DFT results

* bare molybdenum(110), reaction MoCl5 → MoCl5* (between the inhibitors) at a full inhibitor layer of butanethiol (bound by BuSH → C4H9S* + ½ H2; 5.9 per nm²), less one molecule per cell,, 1.54 nm² slab cell, gas phase at 10 Pa: transition-state theory on rev-vdW-DF2//r2SCAN+rVV10 (remark: not checked against measurements; from a constrained structure, not a true saddle; the adsorbed precursor is ionized, so this holds only at about one per cell; the inhibitors move aside, over an unknown barrier; the top may be a constrained point on the way into the layer; with estimated vibrations) log10 of the surface reaction rate constant relative to the adsorbed state, k in s⁻¹, T = 400 °C 6.6
* hydroxylated m-HfO2(-111) with terminal and bridging OH coverages of 2.3 and 2.3 nm⁻², surface O atom (bonded to 3 Hf, and to Hf of the adsorbate; 1.1 Å below the adsorbate-free surface's top heavy atom) beside intact adsorbed Hf(NEtMe)4, adsorbed at a surface density of 0.76 × 10¹⁴ per cm²: r2SCAN+rVV10 distance from O to its nearest bonded Hf neighbour 2.18 Å, O-Hf bond length (max) 2.32 Å, surface–adsorbate O–Hf bond length 2.28 Å
* CH3C* → CH2C* + H* on Ru(0001): rev-vdW-DF2 (remark: this method missed its lab check) barrier height from the adsorbed reactant to the transition state 0.47 eV
* NH2- and NH-covered beta-phase Si3N4(0001) (6.0 and 6.0 per nm², respectively), F atom (bonded to N of the surface) of reacted ClF3 (split into ClF2 (with no bond to the surface) and F (on N)), adsorbed at a surface density of 0.67 × 10¹⁴ per cm²: HSE06 ΔSCF on r2SCAN+rVV10 geometries (remark: not checked against measurements; other products may be lower; less sure, as electrons probably drifted into a level that the hole pulls down) F 1s binding energy shift relative to the average over inequivalent F atoms bonded to Cl in gas-phase ClF3 -2.17 eV
* BuSH adsorbed on bare NiAl(110), not dissociated, surface concentration 1.08E14 cm-2: r2SCAN+rVV10 shortest S_ads–Ni_surf bond distance 2.25 Å, largest S-C bond length change, adsorbed minus free molecule 0.021 Å
* OH-terminated amorphous SiO2 (4.1 OH nm⁻²), reaction [C7H17NO2Si]H* + HfCl4 → [C7H17NO2Si]HfCl3* + HCl at a full inhibitor layer of (3-aminopropyl)triethoxysilane (bound by APTES + H* → SiC7H18NO2* + C2H6O; 1.4 per nm²), slab cell with a surface area of 1.45 nm²: r2SCAN+rVV10 (remark: not checked against measurements; one patch of a glass that a learned potential made; the slab has a lower form) energy of the separated products relative to the separated reactants 0.77 eV
* In-site Hf with added H close to the a-HfO2/a-In2O3 interface, d_int = 3.0 Å (in a-In2O3, from interface #1): HSE (remark: one site in one model; the glass itself may hold the carrier; includes a wider rearrangement of the stack; this method missed its lab check) Fermi level above the amorphous In2O3 VBM at which charge states +4 and +2 have equal formation energy 1.19 eV
* OH-terminated Cu2O(100) (5.6 bridging groups per nm², a model for native Cu oxide) relative to OH-terminated amorphous SiO2 (4.1 groups per nm²), initial uptake of tricarbonyl(trimethylenemethane)ruthenium after the inhibitor aniline (100 Pa; a full layer wherever it stays), precursor partial pressure 10 Pa: transition-state theory on rev-vdW-DF2//r2SCAN+rVV10 (no better than guessing on published processes) (remark: this method missed its lab check on sticking probabilities; first steps on ideal surfaces, not a film's selectivity; one patch of a glass that a learned potential made; the limits are for a further step that takes 1 s or no time; the reference surface relaxed to a lower form; the slab has a lower form; this approach missed its lab check on selectivity; uptake on oxidised Cu may be too low) lower bound on log₁₀(r_Cu,ox/r_SiO2) for oxidized Cu at 250 °C -34.6, lower bound on log₁₀(r_Cu,ox/r_SiO2) for oxidized Cu at 350 °C -28.9, upper limit of log10 of the uptake rate on oxidised Cu over that on SiO2 at 250 °C -32.2, upper limit of log10 of the uptake rate on oxidised Cu over that on SiO2 at 350 °C -24.9
* the reaction (Cp)* → cyclo[CCHCHCHCH]* + H* on Si-terminated TiSi(210) (axes b < c < a): harmonic transition-state theory on rev-vdW-DF2 (remark: this method missed its lab check on barriers) log10 of the rate constant of the forward reaction in s⁻¹ at 200 °C -0.4, log10 of the rate constant of the forward reaction in s⁻¹ at 300 °C 1.9, log10 of the rate constant of the forward reaction in s⁻¹ at 400 °C 3.5, log10 of the reverse rate coefficient in s⁻¹ per surface site at 300 °C, for unit coverages of the reacting species 1.1
* adsorbate-free CoSi2(111) cut to expose an intact Si-Co-Si sandwich layer, surface Si atom (bonded to 3 Co and 2 Si, and to Cl and Hf of the adsorbate; level with the adsorbate-free surface's top heavy atom; one of 2 alike) beside intact adsorbed HfCl4, adsorbed at a surface density of 0.91 × 10¹⁴ per cm²: r2SCAN+rVV10 (remark: at best metastable, as a reacted form is lower) distance from Si to its nearest bonded Co neighbour 2.24 Å, Si-Co bond length (max) 2.28 Å, shortest Si-Si bond distance 2.56 Å, longest Si–Si bond length 2.58 Å, surface–adsorbate Si–Cl bond length 2.33 Å, surface–adsorbate Si–Hf bond length 3.00 Å
* pristine C54-TiSi2(001), RuO4 adsorbed, slab cell with a surface area of 1.57 nm²: RPBE//r2SCAN+rVV10 (remark: not checked against measurements; includes a rearrangement of the surface; the adsorbed molecule has a nearly broken bond; the slab has a lower form) E_ads of the molecule (negative = bound) -5.04 eV
* 1T-hafnium(IV) sulfide in P-3m1, point defect Cu_i: HSE nearest-neighbour distance dNN of Cu (neighbour: S), charge +1 2.25 Å
* 5-layer stack of WSe2 in AbA CaC AbA BcB CbC stacking, stacking listed bottom to top, anions in uppercase: HSE06 on r2SCAN+rVV10 geometries (remark: not checked against measurements) change in average atomic-site electrostatic potential from layer 1 to layer 2 (numbered from the bottom up) 51.0 mV, change in average atomic-site electrostatic potential from layer 2 to layer 3 (numbered from the bottom up) -44.7 mV, change in average atomic-site electrostatic potential from layer 3 to layer 4 (numbered from the bottom up) -45.4 mV, change in average atomic-site electrostatic potential from layer 4 to layer 5 (numbered from the bottom up) -8.2 mV
* H interstitial near the interface of coherent Si0.5Ge0.5 on Si(001), 1.4 Å into the Si from interface 1, bonded to 2 Si at charge +1, bonded to 1 Si at charge -1: HSE (remark: one site in one model; this method missed its lab check) effective correlation energy U_eff at charge state 0 -0.50 eV
* gaseous IrF2(NH2), name: amidodifluoroiridium: binary-encounter-Bethe (BEB) theory on Hartree-Fock orbitals with an ωB97M-V threshold (remark: not checked against measurements; Hartree-Fock's electronic state may differ from DFT's) maximum of the total ionization cross section σ_ion(E) for electron collisions 9.44 Å², E(σ_max) for electron-impact ionization 95 eV
* Ag on In's site in free-standing monolayer InSe: rev-vdW-DF2 (remark: a lower bound, as the guest's own compounds aren't counted; not checked against measurements) formation energy at q = 0 under indium-rich conditions with face-centered cubic silver as the Ag source 1.71 eV, formation energy at q = 0 under selenium-rich conditions with face-centered cubic silver as the Ag source 0.82 eV
* gas-phase reaction InMe2(OMe) → InMe(OMe) + Me: ωB97M(2)//PBE0-D3(BJ) (remark: not checked against measurements) bond dissociation enthalpy, ΔH_298 264.4 kJ mol⁻¹
* amorphous InGaZnO4, O atom (neighbours Zn at 1.94 Å (which has 4 O), In at 2.07 Å (6 O), In at 2.18 Å (6 O), In at 2.34 Å (6 O); 3.59 Å from the defect) at an O vacancy (charge +2; the missing O was bonded to 2 Ga and 1 Zn; nearest metals Zn at 1.9 Å, Ga at 2.1 Å, Ga at 2.7 Å, In at 3.6 Å and Ga at 3.8 Å): LAK with a full core hole on r2SCAN geometries (remark: such values missed their lab check; a learned potential made the glass; includes a lasting rearrangement of the glass) chemical shift of the O K absorption edge onset vs. the same atom with the defect absent -0.30 eV, change in oxygen K-edge X-ray absorption centroid energy from that of the same atom without the defect 0.55 eV
* CH3 loss from Si(CH3)2(OC(CH3)(CHC(CH3)(O)))* to give Si(CH3)(OC(CH3)(CHC(CH3)(O)))* and CH3* on Ni(111): r2SCAN+rVV10//rev-vdW-DF2 (remark: not checked against measurements) ΔE_rxn (species adsorbed separately) -0.21 eV
* cobalt metal (Co) in Fm-3m, substrate-free layer, 0.69 nm thick, parallel to the (100) plane, 4-layer slab: GGA-PBEsol (remark: a lower magnetic state may have been missed) highest atom-resolved magnetic moment 1.79 μ_B, minimum local magnetic moment (negative if antiparallel to the largest) 1.58 μ_B, sum of local magnetic moments per 4-atom cell 6.74 μ_B
* α-aluminum(III) oxide, point defect C_O, charge +1, spin 1/2, about C1 symmetry, nucleus: Al with 5 O at 1.81 to 2.06 Å, 2.41 Å from the atom with the most spin: DD-PBE0 on HSE06 geometries (remark: this charge is never the stable one) quadrupole coupling constant CQ(²⁷Al) 5.95 MHz, spin density integrated over the atom's Voronoi cell 0.040 electrons
* (Y, Sc)-codoped HfO2 in the antipolar Pbca structure (6.25% and 6.25% cation substitution, respectively, with compensating vacancies at 3.12% of O sites), fully relaxed Hf28Y2Sc2O62 supercell, one special quasi-random structure: r2SCAN+rVV10 (remark: not checked against measurements) shortest pseudocubic lattice parameter 5.022 Å, intermediate pseudocubic lattice parameter 5.092 Å, longest cell edge in the pseudocubic setting 5.222 Å
* amorphous InGaZnO_x (In/Ga/Zn molar ratio 2/1/1), In atom (bonded to 5 O at 2.07 to 2.21 Å), quenched structure 2, no defects: HSE06 on r2SCAN geometries (remark: such values missed their lab check, which had only other elements; a learned potential made the glass) C_Q(¹¹⁵In) -214 MHz
* elemental rhodium (Rh) in Fm-3m, one sulfur atom captured by a single vacancy, S adjacent to 8 Rh: r²SCAN (remark: rough, from a coarse k-mesh) defect relaxation volume 1.8 Å3
* tantalum(III) nitride (TaN) in P-6m2, F at a vacancy trap on the Ta sublattice, F coordinated by 2 Ta and 4 N: RPBE on rescaled r2SCAN geometries (remark: not checked against measurements) ZPE-uncorrected E_bind(F_i–vacancy) with attraction taken as positive 3.41 eV, F–vacancy binding energy (relative to interstitial F, positive for attraction, with r2SCAN ZPE correction) 3.43 eV
* gas-phase dissociation Si2Me6 → SiMe3 + SiMe3: B2GP-PLYP-D3(BJ)//ωB97X-D3(BJ) (remark: not checked against measurements) BDE(0 K) 3.38 eV
* reactant complex of the gas-phase oxidative addition Rh(EtCp) + NH3 → RhH(EtCp)(NH2), triplet state: ωB97X-D3(BJ) entropy difference ΔS vs. free reactants (298 K, 1 bar) -134.1 J/(mol K), Hirshfeld charge of the first reactant fragment -0.20 e, net spin population (α − β) on the first reactant moiety 1.95
* bare tungsten(110), reaction Mo(CO)6 → Mo(CO)5* + CO* at a full inhibitor layer of trimethoxy(propyl)silane (bound by Si(nPr)(OMe)3 → SiC5H13O2* + CH2O* + ½ H2; 2.0 per nm²), 1.48 nm² slab cell, gas phase at 10 Pa: transition-state theory on optB88-vdW//r2SCAN+rVV10 (remark: not checked against measurements; a higher saddle may lie on the way; other bonds change too; the inhibitors move aside, over an unknown barrier; the product can fall back, so it assumes a further step that takes 1 s; with estimated vibrations) log10 of the net rate per site in s⁻¹ at 150 °C, for this reaction in the absence of competing ones -0.8, log10 of the net rate per site in s⁻¹ at 250 °C, for this reaction in the absence of competing ones -3.7, log10 of the net rate per site in s⁻¹ at 350 °C, for this reaction in the absence of competing ones -5.6
* interstitial H in amorphous In-Ga-Zn oxide (In:Ga:Zn = 10:1:1), 177-atom sample no. 4: r2SCAN + transition-state theory (remark: a learned potential made the glass; not checked against measurements) H/D diffusivity ratio, DH/DD, at 100 °C 2.5, H/D diffusivity ratio, DH/DD, at 200 °C 2.0, H/D diffusivity ratio, DH/DD, at 300 °C 1.8, H/D diffusivity ratio, DH/DD, at 400 °C 1.6
* first transition state in the aqueous cleavage of the Si-C bond of Si(CH2SiH3)F2-CH2SiH3 (a cluster model of SiC or SiCO) by HF, 3 further explicit waters, etchant at 1 mol/L, associative path; at this point: Si-F forms and H transfer: B3LYP-D4/C-PCM length of the Si–C bond to the leaving group 1.850 Å, magnitude of the imaginary wavenumber 204 cm^-1, forming Si–F bond distance 2.275 Å, ∠(incoming group···central atom–leaving group) 83 degrees
* beryllium-doped HfO2 in the polar Pca2_1 phase, Be on 6.25% of cation sites with compensating V_O on 3.12% of O sites, 0 GPa, one Hf30Be2O62 quasirandom supercell, spatially uniform +P to −P switching, cross-plane oxygen motion through Pbcm: r2SCAN+rVV10 volume per cation at the transition state 32.33 Å3, calculated energy gap (at the transition state) 4.02 eV
* 4H-carborundum, point defect Cu_Si, Si_h site, net magnetic moment 3 μB when the charge is 0 and 2 μB when it is -1: HISS (remark: such barriers missed their lab check, and real ones can be far lower) classical hole-capture energy barrier from the crossing of the configuration-coordinate curves, initial charge -1 1.43 eV, Marcus barrier for hole capture in charge state -1 1.25 eV